Relaxed structures from a DFT study of Cr on Si's site at the C core of the basal 30° Shockley partial in SiC (P63mc)

They can include metastable forms and reference structures, such as a clean host or a free molecule. Learned potentials proposed many of the starting structures, and made any amorphous part.

The defect in the dipole's cell (C448CrSi447, net moment 2 μB), relaxed in r2SCAN:
896
Lattice="19.1785 -20.1684 -0.681 18.2296 20.1684 0.7312 0 0 12.3107" pbc="T T T"
Si 20.818 -2.199 0.132
C 15.388 -0.333 0.079
Si 11.855 0.249 0.053
C 17.269 -17.957 0.192
Si 20.834 -17.332 0.196
C 20.886 -15.442 0.249
C 20.897 -5.353 0.242
Si 19.106 -4.729 0.229
C 19.053 -2.834 0.157
C 24.432 -2.8 0.184
Si 15.49 -2.222 0.193
Si 26.208 -2.137 0.196
C 15.552 -15.435 0.286
Si 19.112 -14.809 0.26
C 19.14 -12.913 0.291
C 24.501 -12.925 0.313
Si 15.585 -12.289 0.326
Si 20.925 -12.289 0.291
C 15.593 -10.405 0.326
C 20.932 -10.398 0.302
Si 17.369 -9.773 0.303
Si 22.714 -9.762 0.323
C 17.363 -7.881 0.285
C 22.706 -7.86 0.317
Si 15.584 -7.264 0.3
Si 20.919 -7.244 0.283
C 15.565 -5.38 0.273
Si 13.784 -4.764 0.318
Si 24.473 -4.696 0.277
C 13.746 -2.876 0.286
C 13.806 -12.905 0.365
C 10.257 -10.392 0.429
C 26.287 -10.402 0.383
Si 12.037 -9.777 0.378
Si 28.07 -9.767 0.449
C 12.033 -7.895 0.359
Si 10.253 -7.29 0.423
Si 26.285 -7.21 0.391
C 10.248 -5.42 0.431
C 26.281 -5.299 0.358
Si 10.247 -2.334 0.366
C 28.066 -7.855 0.476
Si 8.477 -4.79 0.503
Si 29.895 -4.698 0.543
C 8.482 -2.913 0.547
C 31.673 -5.35 0.596
C 29.94 -2.801 0.603
Si 8.656 0.243 0.62
C 3.22 -2.844 0.669
Si 4.998 -2.221 0.655
Si 31.754 -2.192 0.69
C 5.071 -0.326 0.754
C 31.88 -0.297 0.837
Si 3.323 0.313 0.78
Si 35.421 0.321 0.838
Si 30.143 0.344 0.91
C 3.424 2.203 0.874
Si 7.048 2.789 0.939
C 8.844 2.114 0.99
C 30.202 2.242 1.025
Si 33.739 2.845 0.962
C 7.088 4.686 0.995
Si 5.302 5.339 0.964
Si 7.111 7.862 1.039
Si 28.48 2.971 1.142
Si 10.697 5.297 1.118
Si 32.017 5.374 1.07
C 10.689 7.212 1.121
C 28.49 4.827 1.163
Si 26.71 5.42 1.24
C 26.708 7.297 1.232
Si 12.472 7.853 1.202
Si 28.488 7.903 1.174
C 12.464 9.754 1.213
Si 24.926 10.398 1.23
C 24.929 12.28 1.227
Si 12.473 12.923 1.247
C 24.998 2.252 1.314
Si 12.522 2.781 1.344
C 12.496 4.681 1.251
C 23.182 4.753 1.321
Si 16.077 5.348 1.321
Si 21.404 5.372 1.34
C 16.052 7.245 1.279
C 21.384 7.264 1.308
Si 17.828 7.876 1.301
Si 23.154 7.896 1.284
C 17.818 9.765 1.291
C 23.149 9.776 1.267
Si 14.249 10.39 1.259
Si 19.597 10.399 1.292
C 14.253 12.291 1.281
C 19.604 12.292 1.301
Si 17.828 12.915 1.308
Si 23.159 12.908 1.272
C 17.853 14.805 1.34
C 23.174 14.791 1.304
Si 16.081 15.438 1.339
Si 21.41 15.431 1.34
Si 25.073 0.353 1.436
C 14.339 2.187 1.415
C 19.706 2.215 1.425
Si 17.917 2.836 1.422
Si 23.223 2.865 1.37
C 17.865 4.725 1.354
C 16.133 17.334 1.401
Si 17.923 17.964 1.418
C 23.343 -0.297 1.524
Si 19.806 0.32 1.531
C 18.003 19.859 1.497
C 18.058 -0.322 1.569
Si 14.45 0.295 1.595
C 19.93 -17.959 1.721
Si 18.166 -17.329 1.739
C 16.395 -2.848 1.732
C 21.73 -2.822 1.693
Si 18.151 -2.211 1.684
Si 23.501 -2.181 1.688
C 12.665 -0.356 1.699
C 18.215 -15.439 1.794
Si 16.446 -14.806 1.824
Si 21.791 -14.814 1.797
C 21.818 -12.915 1.828
Si 18.251 -12.29 1.835
Si 23.605 -12.293 1.85
C 18.26 -10.402 1.84
Si 20.039 -9.768 1.838
C 14.696 -7.883 1.848
C 20.031 -7.872 1.824
Si 18.248 -7.253 1.817
C 18.227 -5.366 1.78
C 23.582 -5.334 1.818
Si 16.442 -4.741 1.793
Si 21.782 -4.718 1.774
C 27.207 -2.721 1.815
Si 12.831 -2.239 1.814
C 16.471 -12.914 1.855
Si 12.924 -12.276 1.915
C 12.928 -10.399 1.908
C 23.609 -10.395 1.868
Si 14.703 -9.773 1.868
Si 25.393 -9.759 1.912
C 25.388 -7.847 1.919
Si 12.914 -7.271 1.887
Si 23.597 -7.23 1.86
C 12.896 -5.386 1.873
Si 27.191 -4.654 1.903
Si 9.364 -9.777 1.978
C 9.362 -7.901 1.967
Si 7.589 -7.278 2.027
Si 28.966 -7.223 2.032
Si 11.116 -4.766 1.953
C 11.071 -2.844 1.968
C 7.597 -5.403 2.052
C 28.976 -5.317 2.05
Si 5.838 -4.751 2.11
Si 7.661 -2.261 2.127
Si 29.052 -2.159 2.144
Si 32.582 -4.722 2.159
C 5.874 -2.857 2.17
C 32.633 -2.825 2.228
Si 2.348 -2.208 2.219
C 7.814 -0.368 2.212
Si 34.432 -2.201 2.267
C 2.419 -0.313 2.297
Si 0.666 0.319 2.318
Si 6.019 0.288 2.285
Si 27.635 0.55 2.347
C 34.521 -0.306 2.366
Si 32.763 0.329 2.402
C 6.122 2.176 2.446
Si 4.342 2.821 2.43
C 29.274 -0.293 2.455
C 32.845 2.219 2.496
C 4.393 4.714 2.487
Si 9.779 2.728 2.616
Si 31.092 2.861 2.566
C 9.79 4.647 2.622
C 31.125 4.75 2.615
Si 8 5.311 2.558
C 8.007 7.223 2.583
Si 9.792 7.851 2.65
C 27.62 2.369 2.705
Si 29.37 5.418 2.695
C 29.376 7.295 2.705
C 9.787 9.756 2.677
Si 11.569 10.394 2.743
Si 25.852 2.918 2.824
C 25.827 4.791 2.798
Si 13.395 5.329 2.791
Si 24.054 5.397 2.844
C 13.375 7.231 2.755
C 18.721 7.255 2.847
C 24.043 7.282 2.821
Si 15.154 7.866 2.806
Si 20.494 7.884 2.845
Si 25.817 7.903 2.778
C 15.144 9.759 2.804
C 20.486 9.77 2.829
C 25.815 9.776 2.761
Si 16.926 10.394 2.828
Si 22.262 10.402 2.81
C 11.569 12.301 2.771
C 16.932 12.291 2.842
C 22.268 12.29 2.814
Si 15.153 12.915 2.83
Si 20.496 12.915 2.841
C 11.605 2.134 2.887
C 22.356 2.23 2.928
Si 15.239 2.823 2.942
Si 20.577 2.847 2.949
C 15.191 4.713 2.861
C 20.527 4.736 2.891
Si 18.746 5.361 2.886
C 15.179 14.808 2.862
C 20.517 14.802 2.872
Si 18.749 15.436 2.889
C 18.795 17.33 2.947
C 26.054 -0.247 2.989
Si 22.446 0.335 3.044
C 17.038 2.205 2.97
C 15.406 -0.336 3.126
C 20.7 -0.311 3.089
Si 17.151 0.31 3.084
C 19.051 -2.834 3.237
Si 20.815 -2.199 3.211
C 17.27 -17.957 3.269
Si 20.835 -17.332 3.272
C 20.887 -15.442 3.326
Si 19.113 -14.809 3.337
C 15.565 -5.378 3.348
C 20.897 -5.354 3.321
Si 19.105 -4.729 3.308
C 13.746 -2.87 3.337
C 24.448 -2.787 3.26
Si 15.494 -2.224 3.258
Si 26.236 -2.117 3.279
Si 11.791 0.253 3.29
C 15.553 -15.435 3.363
C 13.806 -12.905 3.443
C 19.141 -12.914 3.369
C 24.499 -12.922 3.391
Si 15.585 -12.289 3.402
Si 20.925 -12.289 3.369
C 15.593 -10.405 3.401
C 20.932 -10.398 3.38
Si 17.369 -9.773 3.38
Si 22.713 -9.763 3.401
C 12.033 -7.895 3.437
C 17.363 -7.88 3.361
C 22.706 -7.862 3.395
Si 15.584 -7.263 3.377
Si 20.918 -7.244 3.362
C 26.283 -5.299 3.434
Si 13.785 -4.761 3.388
Si 24.479 -4.689 3.354
C 10.256 -10.391 3.508
C 26.287 -10.402 3.46
Si 12.037 -9.776 3.454
Si 28.07 -9.766 3.526
Si 10.253 -7.289 3.491
Si 26.285 -7.21 3.467
C 10.248 -5.419 3.5
C 28.067 -7.854 3.553
Si 8.477 -4.792 3.591
Si 29.894 -4.699 3.625
Si 10.23 -2.319 3.608
C 31.673 -5.35 3.674
C 8.475 -2.918 3.654
C 3.22 -2.844 3.741
C 29.936 -2.803 3.693
Si 4.999 -2.221 3.725
Si 31.749 -2.187 3.774
C 5.079 -0.326 3.799
Si 3.327 0.312 3.838
Si 8.591 0.262 3.849
C 31.86 -0.293 3.933
Si 35.423 0.321 3.917
C 3.426 2.203 3.949
Si 30.102 0.352 4.005
Si 7.034 2.804 4.022
Si 33.739 2.846 4.039
Si 5.298 5.345 4.042
C 8.81 2.14 4.083
C 30.205 2.24 4.109
C 7.081 4.697 4.074
Si 32.018 5.374 4.147
Si 7.11 7.862 4.117
C 10.217 -0.506 4.16
Si 28.474 2.927 4.229
C 28.486 4.802 4.245
Si 10.699 5.3 4.191
C 10.69 7.214 4.197
C 12.503 4.691 4.321
Si 26.712 5.414 4.319
C 26.709 7.294 4.31
Si 12.473 7.855 4.278
Si 28.487 7.905 4.252
C 12.465 9.755 4.29
C 23.149 9.776 4.344
Si 14.249 10.39 4.337
Si 24.926 10.399 4.307
C 24.929 12.281 4.304
Si 12.472 12.923 4.325
Si 23.159 12.909 4.348
C 24.998 2.261 4.389
Si 12.539 2.799 4.413
Si 23.224 2.866 4.445
C 17.865 4.725 4.432
C 23.182 4.754 4.398
Si 16.077 5.349 4.399
Si 21.404 5.373 4.417
C 16.052 7.246 4.357
C 21.384 7.265 4.386
Si 17.828 7.876 4.379
Si 23.154 7.896 4.361
C 17.818 9.765 4.369
Si 19.597 10.399 4.37
C 14.253 12.291 4.359
C 19.604 12.292 4.379
Si 17.828 12.915 4.387
C 17.853 14.805 4.419
C 23.174 14.792 4.378
Si 16.082 15.438 4.417
Si 21.41 15.431 4.415
Si 25.113 0.37 4.496
C 14.358 2.192 4.486
C 19.705 2.215 4.503
Si 17.917 2.835 4.5
C 16.133 17.333 4.478
Si 17.923 17.964 4.497
C 18.046 -0.32 4.649
C 23.363 -0.289 4.585
Si 19.799 0.32 4.61
C 18.003 19.859 4.576
C 12.85 -0.366 4.738
Si 14.54 0.298 4.655
C 19.933 -17.96 4.798
Si 18.167 -17.33 4.817
C 16.386 -2.844 4.81
C 21.734 -2.82 4.769
Si 18.145 -2.209 4.762
Si 23.506 -2.173 4.76
C 18.215 -15.44 4.871
Si 16.446 -14.806 4.902
Si 21.788 -14.81 4.875
C 16.47 -12.913 4.933
C 21.816 -12.913 4.906
Si 18.251 -12.29 4.913
Si 23.605 -12.292 4.928
C 18.259 -10.402 4.918
C 23.61 -10.395 4.946
Si 14.707 -9.778 4.946
Si 20.038 -9.768 4.916
C 14.706 -7.895 4.926
C 20.03 -7.872 4.902
Si 18.246 -7.253 4.894
Si 23.598 -7.229 4.936
C 12.928 -5.42 4.948
C 18.223 -5.365 4.858
C 23.583 -5.334 4.893
Si 16.438 -4.738 4.872
Si 21.784 -4.716 4.851
C 27.198 -2.731 4.896
Si 12.877 -2.261 4.885
Si 12.924 -12.275 4.992
C 12.929 -10.398 4.986
Si 25.393 -9.758 4.99
C 9.365 -7.891 5.045
C 25.388 -7.846 4.996
Si 12.93 -7.288 4.964
Si 11.155 -4.837 5.025
Si 27.189 -4.657 4.981
C 11.169 -3.007 5.032
Si 9.366 -9.772 5.056
Si 7.588 -7.278 5.106
Si 28.965 -7.225 5.11
C 7.591 -5.405 5.132
C 28.973 -5.321 5.129
Si 5.829 -4.756 5.188
Si 32.583 -4.723 5.236
C 5.845 -2.869 5.248
Si 7.603 -2.251 5.207
Si 29.023 -2.148 5.223
C 32.637 -2.828 5.303
Si 2.355 -2.208 5.297
Si 34.434 -2.201 5.344
C 7.615 -0.357 5.305
C 2.438 -0.313 5.374
C 34.528 -0.306 5.441
Si 0.675 0.318 5.396
Si 5.929 0.304 5.374
C 29.162 -0.262 5.516
Si 32.774 0.331 5.471
C 6.098 2.19 5.524
Si 4.331 2.833 5.51
C 32.849 2.22 5.573
Si 31.096 2.863 5.64
C 4.387 4.722 5.565
Si 8.001 5.313 5.634
Si 9.799 2.744 5.68
C 9.796 4.657 5.697
C 31.127 4.751 5.692
C 8.007 7.225 5.661
Si 9.792 7.852 5.727
C 27.591 2.372 5.778
Si 29.372 5.42 5.764
C 13.375 7.234 5.833
C 29.377 7.296 5.779
C 9.787 9.757 5.755
C 25.816 9.779 5.838
Si 11.569 10.394 5.821
C 11.569 12.301 5.848
C 10.246 -0.51 5.901
C 11.639 2.159 5.94
Si 25.837 2.928 5.899
C 15.191 4.716 5.94
C 25.821 4.798 5.877
Si 13.396 5.334 5.869
Si 24.051 5.4 5.922
C 18.721 7.255 5.925
C 24.042 7.284 5.898
Si 15.155 7.867 5.884
Si 20.494 7.884 5.922
Si 25.818 7.904 5.855
C 15.144 9.76 5.882
C 20.486 9.771 5.907
Si 16.926 10.394 5.905
Si 22.263 10.403 5.888
C 16.932 12.291 5.92
C 22.269 12.292 5.891
Si 15.153 12.915 5.908
Si 20.496 12.915 5.918
C 15.179 14.807 5.94
C 25.947 -0.285 6.045
C 22.36 2.23 6.006
Si 15.239 2.826 6.021
Si 20.579 2.847 6.027
C 20.528 4.736 5.968
Si 18.746 5.361 5.964
C 20.519 14.803 5.95
Si 18.751 15.437 5.967
C 18.799 17.331 6.025
Si 22.458 0.336 6.112
Si 27.59 0.554 6.141
C 17.038 2.207 6.051
C 15.407 -0.329 6.231
C 20.708 -0.311 6.163
Si 11.874 0.27 6.188
Si 17.152 0.312 6.179
C 17.27 -17.957 6.347
C 19.053 -2.834 6.313
C 24.432 -2.8 6.339
Si 15.495 -2.219 6.347
Si 20.818 -2.199 6.287
Si 20.834 -17.332 6.351
C 15.552 -15.435 6.441
C 20.887 -15.442 6.404
Si 19.113 -14.809 6.415
C 19.141 -12.914 6.446
Si 20.925 -12.289 6.447
C 17.363 -7.88 6.44
Si 20.919 -7.244 6.439
C 15.564 -5.377 6.428
C 20.897 -5.353 6.397
Si 19.106 -4.729 6.384
Si 24.473 -4.695 6.433
C 13.747 -2.866 6.433
Si 26.208 -2.137 6.351
C 13.806 -12.904 6.521
C 24.5 -12.925 6.468
Si 15.585 -12.289 6.481
C 15.593 -10.404 6.481
C 20.932 -10.398 6.458
C 26.287 -10.401 6.538
Si 12.037 -9.775 6.533
Si 17.369 -9.773 6.458
Si 22.714 -9.762 6.478
C 12.033 -7.893 6.514
C 22.706 -7.86 6.472
Si 15.583 -7.262 6.455
Si 26.285 -7.21 6.546
C 26.281 -5.299 6.513
Si 13.784 -4.757 6.469
Si 10.253 -2.312 6.502
C 10.257 -10.392 6.585
Si 28.07 -9.766 6.604
C 28.067 -7.854 6.631
Si 10.254 -7.285 6.577
C 10.251 -5.412 6.584
Si 8.481 -4.784 6.657
Si 29.895 -4.698 6.698
C 8.49 -2.904 6.699
C 31.673 -5.35 6.751
C 3.221 -2.844 6.825
C 29.94 -2.801 6.759
Si 5 -2.221 6.811
Si 31.754 -2.192 6.845
Si 8.671 0.252 6.753
C 5.077 -0.326 6.911
Si 3.327 0.313 6.936
C 31.88 -0.297 6.992
Si 35.421 0.321 6.994
C 3.425 2.203 7.03
Si 30.142 0.344 7.066
C 8.842 2.121 7.137
Si 7.046 2.791 7.09
Si 33.739 2.845 7.117
C 7.087 4.689 7.149
Si 5.301 5.34 7.119
C 30.202 2.242 7.181
Si 32.017 5.374 7.225
Si 7.11 7.864 7.194
Si 28.48 2.971 7.297
C 28.49 4.827 7.319
Si 10.697 5.303 7.271
C 10.689 7.216 7.276
Si 28.488 7.904 7.329
C 12.5 4.698 7.399
Si 26.71 5.42 7.396
C 16.052 7.247 7.435
C 26.708 7.297 7.388
Si 12.473 7.855 7.357
Si 23.154 7.896 7.44
C 12.465 9.755 7.369
C 17.818 9.765 7.447
C 23.149 9.776 7.422
Si 14.249 10.391 7.415
Si 19.597 10.399 7.448
Si 24.926 10.399 7.385
C 14.253 12.291 7.436
C 24.929 12.28 7.382
Si 12.473 12.923 7.402
Si 23.159 12.909 7.428
C 24.998 2.252 7.47
Si 12.532 2.806 7.481
Si 23.223 2.865 7.526
C 17.865 4.726 7.51
C 23.182 4.753 7.476
Si 16.077 5.35 7.478
Si 21.404 5.372 7.496
C 21.384 7.265 7.464
Si 17.828 7.876 7.457
C 19.604 12.293 7.456
Si 17.828 12.915 7.464
C 17.853 14.805 7.496
C 23.175 14.792 7.46
Si 16.081 15.438 7.494
Si 21.411 15.431 7.495
Si 25.073 0.353 7.591
C 14.344 2.196 7.565
C 19.706 2.216 7.581
Si 17.918 2.837 7.578
C 16.133 17.334 7.556
Si 17.923 17.964 7.574
C 18.06 -0.321 7.728
C 23.342 -0.297 7.68
Si 14.466 0.303 7.743
Si 19.807 0.321 7.688
C 18.003 19.859 7.652
C 21.73 -2.822 7.849
Si 18.151 -2.21 7.84
Si 23.501 -2.181 7.843
C 12.702 -0.355 7.792
C 19.931 -17.959 7.876
Si 18.166 -17.329 7.895
C 18.215 -15.44 7.949
C 18.226 -5.365 7.936
Si 16.442 -4.74 7.949
Si 21.782 -4.717 7.93
C 16.395 -2.847 7.887
Si 16.446 -14.806 7.98
Si 21.791 -14.814 7.953
C 16.471 -12.913 8.011
C 21.818 -12.915 7.984
Si 18.252 -12.29 7.99
Si 23.605 -12.292 8.005
C 18.26 -10.402 7.995
C 23.609 -10.395 8.023
Si 14.702 -9.772 8.023
Si 20.039 -9.768 7.993
C 14.695 -7.882 8.003
C 20.031 -7.872 7.98
Si 12.913 -7.267 8.041
Si 18.248 -7.253 7.972
Si 23.597 -7.229 8.016
C 12.895 -5.38 8.025
C 23.582 -5.334 7.974
C 27.207 -2.721 7.971
Si 12.835 -2.228 7.967
Si 12.924 -12.276 8.07
C 12.928 -10.399 8.063
Si 9.364 -9.775 8.132
Si 25.393 -9.758 8.068
C 9.362 -7.899 8.121
C 25.388 -7.847 8.074
Si 11.116 -4.755 8.107
Si 27.191 -4.654 8.058
C 11.07 -2.82 8.119
Si 7.59 -7.276 8.181
Si 28.966 -7.223 8.188
C 7.599 -5.4 8.206
C 28.976 -5.317 8.206
Si 5.84 -4.749 8.265
Si 32.582 -4.722 8.315
C 5.88 -2.854 8.325
Si 7.671 -2.258 8.281
Si 29.052 -2.159 8.299
C 32.633 -2.825 8.383
Si 2.349 -2.208 8.374
Si 34.432 -2.201 8.422
C 7.842 -0.365 8.364
Si 6.031 0.289 8.44
C 2.42 -0.313 8.452
C 34.521 -0.306 8.522
Si 0.667 0.319 8.473
Si 27.635 0.55 8.502
C 29.274 -0.293 8.61
Si 32.762 0.329 8.558
C 6.126 2.177 8.6
Si 4.343 2.821 8.585
C 4.393 4.714 8.642
C 32.845 2.219 8.651
Si 31.092 2.861 8.722
Si 7.995 5.317 8.712
C 8.005 7.227 8.738
Si 9.766 2.741 8.756
C 9.783 4.658 8.775
C 31.125 4.75 8.77
Si 29.37 5.418 8.85
Si 9.791 7.852 8.806
C 9.787 9.757 8.833
C 27.62 2.369 8.86
Si 13.394 5.331 8.948
C 13.375 7.232 8.912
C 29.377 7.295 8.86
Si 25.818 7.903 8.933
C 25.815 9.777 8.916
Si 11.569 10.393 8.899
C 11.569 12.301 8.926
C 11.598 2.205 9.011
Si 25.852 2.918 8.979
C 15.19 4.714 9.018
C 20.527 4.736 9.047
C 25.827 4.791 8.953
Si 18.745 5.361 9.042
Si 24.054 5.397 8.999
C 18.721 7.255 9.003
C 24.043 7.282 8.976
Si 15.154 7.866 8.963
Si 20.493 7.884 9
C 15.144 9.759 8.96
C 20.486 9.77 8.985
Si 16.926 10.394 8.983
Si 22.262 10.402 8.966
C 16.932 12.291 8.998
C 22.268 12.291 8.969
Si 15.153 12.915 8.985
Si 20.496 12.915 8.996
C 15.178 14.808 9.018
C 20.517 14.802 9.028
Si 18.75 15.436 9.045
C 26.054 -0.247 9.144
C 17.037 2.205 9.126
C 22.356 2.23 9.084
Si 15.238 2.823 9.097
Si 20.576 2.847 9.105
C 18.796 17.33 9.103
C 20.699 -0.311 9.246
Si 17.148 0.309 9.242
Si 22.446 0.335 9.2
C 15.402 -0.335 9.282
C 17.27 -17.957 9.425
Si 20.836 -17.333 9.427
C 19.051 -2.834 9.394
C 24.448 -2.787 9.416
Si 15.491 -2.224 9.414
Si 20.815 -2.199 9.367
Si 26.236 -2.117 9.435
Cr 11.733 0.281 9.412
C 15.553 -15.435 9.518
C 20.887 -15.442 9.482
Si 19.113 -14.809 9.493
C 19.141 -12.914 9.524
C 24.498 -12.922 9.546
Si 20.925 -12.289 9.524
C 20.932 -10.398 9.535
Si 17.369 -9.773 9.535
C 17.363 -7.88 9.516
Si 15.584 -7.263 9.533
Si 20.918 -7.244 9.517
C 15.564 -5.378 9.503
C 20.896 -5.354 9.476
Si 13.785 -4.761 9.542
Si 19.105 -4.729 9.463
Si 24.479 -4.689 9.51
C 13.743 -2.872 9.492
C 13.806 -12.904 9.598
Si 15.585 -12.289 9.557
C 15.593 -10.405 9.556
C 26.287 -10.401 9.616
Si 12.037 -9.776 9.609
Si 22.713 -9.763 9.556
C 12.034 -7.894 9.591
C 22.706 -7.862 9.55
Si 10.253 -7.288 9.644
Si 26.285 -7.21 9.623
C 26.283 -5.299 9.589
C 10.257 -10.39 9.663
Si 28.07 -9.767 9.682
C 28.067 -7.854 9.708
C 10.249 -5.417 9.653
Si 8.478 -4.791 9.746
C 31.673 -5.35 9.83
Si 29.894 -4.7 9.781
C 8.478 -2.917 9.811
C 29.936 -2.803 9.849
Si 10.238 -2.318 9.78
C 3.222 -2.843 9.896
Si 5.002 -2.22 9.88
Si 31.749 -2.187 9.93
C 5.084 -0.325 9.952
Si 3.329 0.313 9.992
Si 8.601 0.269 10.016
C 31.86 -0.293 10.088
Si 35.423 0.321 10.072
C 3.427 2.203 10.104
Si 30.102 0.352 10.161
C 8.813 2.146 10.236
Si 7.033 2.806 10.178
Si 33.739 2.846 10.194
C 7.08 4.698 10.229
Si 5.298 5.345 10.198
C 30.205 2.24 10.265
Si 10.697 5.298 10.348
Si 32.018 5.374 10.302
Si 7.109 7.863 10.272
C 10.2 -0.533 10.442
Si 28.474 2.927 10.384
C 28.486 4.802 10.4
C 10.689 7.213 10.353
Si 12.472 7.853 10.435
Si 28.487 7.906 10.407
C 12.464 9.754 10.447
C 24.998 2.261 10.544
C 12.501 4.687 10.479
Si 26.712 5.415 10.474
C 16.051 7.245 10.513
C 21.384 7.265 10.541
C 26.709 7.294 10.465
Si 17.827 7.876 10.535
Si 23.154 7.897 10.517
C 17.818 9.765 10.524
C 23.15 9.776 10.499
Si 14.249 10.39 10.493
Si 19.597 10.399 10.525
Si 24.927 10.4 10.462
C 14.253 12.291 10.514
C 19.604 12.292 10.534
C 24.929 12.281 10.458
Si 12.472 12.923 10.48
Si 17.828 12.915 10.542
Si 23.159 12.909 10.503
C 23.175 14.793 10.533
C 14.352 2.186 10.64
Si 12.538 2.788 10.568
Si 23.224 2.866 10.6
C 17.863 4.724 10.588
C 23.182 4.754 10.553
Si 16.075 5.347 10.556
Si 21.404 5.373 10.573
C 17.853 14.805 10.574
Si 16.082 15.438 10.572
Si 21.411 15.432 10.57
C 16.133 17.333 10.633
C 23.363 -0.289 10.74
Si 25.113 0.37 10.652
C 19.703 2.215 10.659
Si 17.914 2.834 10.656
Si 17.923 17.964 10.652
C 18.003 19.859 10.731
C 18.041 -0.321 10.807
Si 14.513 0.289 10.803
Si 19.796 0.319 10.767
C 21.734 -2.82 10.924
Si 18.143 -2.21 10.918
Si 23.506 -2.174 10.916
C 12.835 -0.406 10.938
C 19.933 -17.96 10.953
Si 18.167 -17.33 10.972
C 18.215 -15.44 11.027
Si 21.788 -14.81 11.031
Si 18.246 -7.253 11.05
C 18.223 -5.365 11.014
C 23.583 -5.334 11.048
Si 16.437 -4.739 11.027
Si 21.784 -4.716 11.006
C 16.383 -2.844 10.966
Si 12.872 -2.28 11.048
Si 16.446 -14.806 11.058
C 16.47 -12.913 11.088
C 21.816 -12.913 11.062
Si 12.924 -12.275 11.147
Si 18.251 -12.29 11.068
Si 23.605 -12.292 11.084
C 12.929 -10.398 11.141
C 18.259 -10.402 11.073
C 23.61 -10.395 11.102
Si 14.708 -9.779 11.101
Si 20.038 -9.768 11.071
Si 25.393 -9.758 11.146
C 14.706 -7.896 11.081
C 20.03 -7.872 11.057
Si 12.931 -7.289 11.119
Si 23.598 -7.229 11.092
C 12.929 -5.423 11.104
Si 27.189 -4.657 11.136
C 27.198 -2.731 11.052
Si 9.366 -9.772 11.211
C 9.365 -7.892 11.199
C 25.388 -7.846 11.152
Si 11.153 -4.846 11.184
C 11.166 -3.021 11.199
Si 7.588 -7.279 11.26
Si 28.965 -7.225 11.266
C 7.59 -5.406 11.286
C 28.973 -5.321 11.284
Si 5.829 -4.756 11.343
Si 32.583 -4.723 11.391
C 5.845 -2.869 11.404
Si 7.604 -2.25 11.364
Si 29.023 -2.148 11.378
C 32.637 -2.828 11.459
Si 2.355 -2.208 11.451
Si 34.434 -2.201 11.499
C 7.612 -0.354 11.467
C 2.438 -0.313 11.527
Si 0.675 0.318 11.55
Si 5.926 0.306 11.53
C 34.528 -0.306 11.596
Si 32.774 0.331 11.626
C 29.162 -0.263 11.671
C 6.1 2.191 11.681
C 32.849 2.22 11.729
Si 4.332 2.833 11.666
C 4.387 4.722 11.721
Si 9.797 2.741 11.841
Si 31.096 2.863 11.796
C 31.127 4.751 11.847
Si 8.001 5.312 11.79
C 8.007 7.224 11.816
C 27.591 2.372 11.933
C 9.795 4.653 11.855
Si 29.371 5.42 11.919
C 29.377 7.296 11.934
Si 9.792 7.85 11.883
C 9.787 9.756 11.91
C 25.822 4.798 12.032
Si 13.392 5.324 12.029
C 13.373 7.228 11.99
Si 15.153 7.865 12.04
Si 25.818 7.904 12.01
C 15.143 9.758 12.038
C 25.816 9.779 11.993
Si 11.569 10.393 11.976
Si 22.263 10.403 12.043
C 11.569 12.301 12.004
C 22.269 12.292 12.046
C 10.223 -0.532 12.118
C 11.632 2.145 12.098
Si 25.837 2.928 12.054
C 15.188 4.71 12.097
C 20.528 4.736 12.123
Si 18.746 5.36 12.119
Si 24.051 5.4 12.077
C 18.721 7.255 12.08
C 24.042 7.284 12.053
Si 20.494 7.884 12.078
C 20.486 9.771 12.062
Si 16.925 10.394 12.061
C 16.932 12.291 12.075
Si 15.153 12.915 12.063
Si 20.496 12.915 12.073
C 15.179 14.807 12.095
C 20.519 14.803 12.105
Si 18.751 15.437 12.122
C 25.948 -0.285 12.201
C 17.033 2.205 12.207
C 22.36 2.23 12.161
Si 15.233 2.818 12.178
Si 20.578 2.847 12.182
C 18.799 17.331 12.18
C 20.707 -0.312 12.318
Si 17.14 0.31 12.335
Si 22.457 0.335 12.267
Si 27.59 0.554 12.296
